DFT results

Calculations on the reaction O-H* + Hf(NMe2)4 → O-Hf(NMe2)3* + HNMe2 (Hf(NMe2)4 = tetrakis(dimethylamido)hafnium) at a full inhibitor layer of (diethylamino)trimethylsilane (bound by SiMe3(NEt2) + H* → SiC3H9* + C4H11N; 2.5 per nm²), less one molecule per cell, on amorphous HfO2 with 6.7 OH per nm² (1.19 nm² cell, gas at 10 Pa) with transition-state theory on ωB97M-V//r2SCAN+rVV10 (remark: not checked against measurements; from a constrained structure, not a true saddle; one patch of a glass that a learned potential made; the top may be a constrained point on the way into the layer; with estimated vibrations) yield a Arrhenius activation energy of the reaction from the adsorbed state (250 °C) of 0.20 eV, a log10 of the rate constant of the reaction from the adsorbed state in s⁻¹ (250 °C) of 10.2, a log10 of the reverse rate constant in s⁻¹ (250 °C) of 9.3 and a log10 of the reaction probability per collision (250 °C) of 0.0.
Calculations on the reaction Mo(NtBu)2(NMe2)2 → Mo(NtBu)2(NMe2)* + NMe2* (Mo(NtBu)2(NMe2)2 = bis(tert-butylimido)bis(dimethylamido)molybdenum) on bare (100) face of TiN (1.78 nm² cell, gas at 10 Pa) with transition-state theory on rev-vdW-DF2//r2SCAN+rVV10 (remark: this method missed its lab check on sticking probabilities) yield a Arrhenius activation energy of the reaction from the adsorbed state (250 °C) of 1.29 eV, a log10 of the rate constant of the reaction from the adsorbed state in s⁻¹ (250 °C) of 1.2, a log10 of the reverse rate constant in s⁻¹ (250 °C) of 0.8 and a log10 of the forward rate per site in s⁻¹, ignoring the reverse reaction (250 °C) of 1.2.
With transition-state theory on optB88-vdW//r2SCAN+rVV10, we obtain for the reaction MoCl5 → MoCl4* + Cl* at a full inhibitor layer of butanethiol (bound by BuSH → C4H9* + S* + ½ H2; 2.7 per nm²), less one molecule per cell, on bare (110) face of tungsten (1.48 nm² cell, gas at 10 Pa) (remark: not checked against measurements; an unconfirmed saddle; with estimated vibrations) a Arrhenius activation energy of the reaction from the adsorbed state (400 °C) of 0.60 eV, a log10 of the rate constant of the reaction from the adsorbed state in s⁻¹ (400 °C) of 8.7, a log10 of the reverse rate constant in s⁻¹ (400 °C) of 7.3 and a log10 of the forward rate per site in s⁻¹, ignoring the reverse reaction (400 °C) of 4.1.
Calculations on the reaction [C4H9O3P]H* + RuO4 → [C4H9O3P]ORuO2(OH)* at a full inhibitor layer of butylphosphonic acid (bound by BuPO3H2 → PC4H10O3* + ½ H2; 5.4 per nm²) on bare (111) face of copper (1.48 nm² cell, gas at 10 Pa) with transition-state theory on optB88-vdW//r2SCAN+rVV10 (remark: not checked against measurements; the adsorbed precursor is ionized, so this holds only at about one per cell; with estimated vibrations) yield a Arrhenius activation energy of the reaction from the adsorbed state (250 °C) of 1.02 eV and a log10 of the rate constant of the reaction from the adsorbed state in s⁻¹ (250 °C) of 1.8.
Calculations on the reaction Mo(CO)6 → Mo(CO)5* + CO on SiO₂ (amorphous, Si-CH₃ surface density 4.1/nm²) (1.45 nm² cell, gas at 10 Pa) with transition-state theory on optB88-vdW//r2SCAN+rVV10 (remark: r2SCAN+rVV10 missed its lab check on sticking probabilities; may include the release of crowding strain; one patch of a glass that a learned potential made; the slab may have a lower form) yield a Arrhenius activation energy of the reaction from the adsorbed state (250 °C) of 1.28 eV, a log10 of the rate constant of the reaction from the adsorbed state in s⁻¹ (250 °C) of 1.4, a log10 of the reverse rate constant in s⁻¹ (250 °C) of 9.1 and a log10 of the reaction probability per collision (250 °C) of -9.6.
Calculations on the reaction N-H* + Ru(EtCp)2 → N-Ru(EtCp)* + EtCpH (Ru(EtCp)2 = bis(ethylcyclopentadienyl)ruthenium) at a full inhibitor layer of HCOOH (bound by HCOOH + NH2* → CHO2* + NH3; 4.3 per nm²) on amorphous Si₃N₄ with 4.3×10¹⁴ cm⁻² NH₂ and 4.3×10¹⁴ cm⁻² NH (1.16 nm² cell, gas at 10 Pa) with transition-state theory on r2SCAN+rVV10 (remark: not checked against measurements; its edge-sharing tetrahedra may be unusually reactive; one patch of a glass that a learned potential made; the slab has a lower form; with estimated vibrations) yield a Arrhenius activation energy of the reaction from the adsorbed state (250 °C) of 2.84 eV, a log10 of the prefactor of the reaction from the adsorbed state in s⁻¹ (250 °C) of 12.9, a log10 of the rate constant of the reaction from the adsorbed state in s⁻¹ (250 °C) of -14.4, a log10 of the reverse rate constant in s⁻¹ (250 °C) of 4.5, a Arrhenius activation energy of desorption of the gaseous product (250 °C) of 1.32 eV and a log10 of the prefactor of desorption of the gaseous product in s⁻¹ (250 °C) of 18.4.
Calculations on the reaction Mo(C6H6)2 → Mo(C6H6)* + C6H6 at a full inhibitor layer of (dimethylamino)trimethylsilane (bound by SiMe3(NMe2) + H* → SiC3H9* + C2H7N; 2.7 per nm²), less one molecule per cell, on amorphous Al₂O₃ film surface with an areal OH density of 7.2/nm² (1.11 nm² cell, gas at 10 Pa) with transition-state theory on optB88-vdW//r2SCAN+rVV10 (remark: not checked against measurements; from a constrained structure, not a true saddle; one patch of a glass that a learned potential made; the slab has a lower form; the true top may be higher; with estimated vibrations) yield a Arrhenius activation energy of the reaction from the adsorbed state (250 °C) of 1.40 eV and a log10 of the rate constant of the reaction from the adsorbed state in s⁻¹ (250 °C) of 0.0.
Calculations on the reaction SiMe2(nOct)(NMe2) → C12H28NSi* + H* (by C-H scission; SiMe2(nOct)(NMe2) = (dimethylamino)dimethyl(octyl)silane) on bare (0001) face of ruthenium (1.57 nm² cell, gas at 10 Pa) with transition-state theory on optB88-vdW//r2SCAN+rVV10 (remark: r2SCAN+rVV10 missed its lab check on sticking probabilities; crowded by its periodic images) yield a Arrhenius activation energy of the reaction from the adsorbed state (250 °C) of 0.34 eV, a log10 of the rate constant of the reaction from the adsorbed state in s⁻¹ (250 °C) of 8.9, a log10 of the reverse rate constant in s⁻¹ (250 °C) of 5.8 and a log10 of the reaction probability per collision (250 °C) of 0.0.
With transition-state theory on optB88-vdW//r2SCAN+rVV10, we obtain for the reaction Mo(MeCp)(CO)2(NO) → O* + C8H7MoNO2* (Mo(MeCp)(CO)2(NO) = dicarbonyl(methylcyclopentadienyl)(nitrosyl)molybdenum) at a full inhibitor layer of (dimethylamino)trimethylsilane (bound by SiMe3(NMe2) → SiC5H14N* + ½ H2; 2.0 per nm²) on bare (110) face of molybdenum (1.54 nm² cell, gas at 10 Pa) (remark: not checked against measurements; from a constrained structure, not a true saddle; the inhibitors move aside, over an unknown barrier; the rate leaves out the wait in a deeper state, so may be far too fast; the top may be a constrained point on the way into the layer; with estimated vibrations) a Arrhenius activation energy of the reaction from the adsorbed state (250 °C) of 0.40 eV, a log10 of the rate constant of the reaction from the adsorbed state in s⁻¹ (250 °C) of 8.2, a log10 of the reverse rate constant in s⁻¹ (250 °C) of -45.1 and a log10 of the reaction probability per collision (250 °C) of -4.5.